| Compound | Space group | Case | Theory | Result |
|---|---|---|---|---|
| Ga2NP | Cm | - | LDA | computed energy separation between the highest filled and lowest empty states 0.000 eV |
| IrYZn$_4$ | F$\bar{4}$3m | neutral zinc-on-iridium antisite defect, calculated in a cell of 24 atoms | PBEsol | computed energy separation between the highest filled and lowest empty states 0.000 eV |
| rock-salt SeSn | - | - | r2SCAN | computed energy separation between the highest filled and lowest empty states 0.025 eV |
| TlC4O2F2 | P-1 | P substituting for O (site 2 of 2), 12.5% P | SOGGA11-X | computed energy separation between the highest filled and lowest empty states 2.522 eV; total spin moment m$_s$ of the cell 1 μB; maximum local spin moment 0.334 μB |
| γ-CuMoO4 | P-1 | - | SOGGA | computed energy separation between the highest filled and lowest empty states 0.364 eV |
| Ag3SbS2Se2 | C2 | O substituting for S, 1 in 8 | HSE06 | computed energy separation between the highest filled and lowest empty states 1.008 eV |
| Cd2Zn5S5Te2 | R3m | As substituting for S (site 1 of 5), 1 in 15 | PBEsol | computed energy separation between the highest filled and lowest empty states 0.000 eV |
| BCNa | P6$_3$/mmc | strontium-on-sodium substitution, 12.5% Sr substitution | SOGGA11-X | computed energy separation between the highest filled and lowest empty states 0.000 eV |
| Ga$_6$S$_3$Se$_2$Te | P3m1 | - | LDA | computed energy separation between the highest filled and lowest empty states 0.000 eV |
| GeS2 | P42/nmc | Re substituting for Ge, 1 in 8 | rVV10 | computed energy separation between the highest filled and lowest empty states 0.000 eV |
| laitakarite (Bi$_4$Se$_3$) | R$\bar{3}$m | scandium-on-bismuth substitution (6-fold site), substitution level 1/16 | LDA | computed energy separation between the highest filled and lowest empty states 0.000 eV |
| As$_3$GaIn$_2$ | Pm | - | r²SCAN+SOC | computed energy separation between the highest filled and lowest empty states 0.105 eV |
| HfS$_3$SeSn | P3m1 | phosphorus-on-sulfur substitution (site 4 of 6), substitution level 1/18 | HSE06+D3(BJ) | computed energy separation between the highest filled and lowest empty states 0.763 eV; total spin moment m$_s$ of the cell 1 μB; maximum local spin moment 0.453 μB |
| InN | F-43m | Li substituting for In, 1 in 27 | HSE06 | computed energy separation between the highest filled and lowest empty states 0.000 eV; total spin moment m$_s$ of the cell 2 μB; maximum local spin moment 0.377 μB |
| Bi$_8$La$_4$Zn$_3$ | Fmm2 | neutral lanthanum self-interstitial, calculated in a cell of 30 atoms | r2SCAN | computed energy separation between the highest filled and lowest empty states 0.000 eV |
| AuCuIn2Te4 | I-4 | Cd substituting for In (site 1 of 2), 10% Cd | optB88-vdW | computed energy separation between the highest filled and lowest empty states 0.000 eV |